Computed values

## hydroxylated (0001) surface of α-quartz SiO2 with 9.7 geminal silanol groups nm⁻², etch step (*O)SiF3 + HF(g) + HF(g) → *OH + HF(g) + SiF4(g) (HF breaking the last Si-O back bond, with a second HF as the proton's relay; once the site has reacted with 1 HF), 1.44 nm² surface cell
r²SCAN+rVV10 results
zero-point energy correction to the co-adsorption energy of the reactant pair before reaction: 0.17 eV